Calculated properties

InGaZnO$_4$ in the amorphous state, Zn atom (with a share of the trapped electrons; neighbours O at 1.97, 1.98 and 2.09 Å; nearest metal In at 2.58 Å; 1.84 Å from the defect) at an O vacancy (charge 0; the missing O was bonded to 2 In and 2 Zn; nearest metals In at 1.7 Å, Zn at 1.8 Å, In at 2.4 Å, Ga at 3.0 Å and Zn at 3.5 Å) / DFT-r2SCAN (remark: a learned potential made the glass; includes a lasting rearrangement of the glass) / gain of s electrons in the atom's sphere (relative to the same atom without the defect): 0.06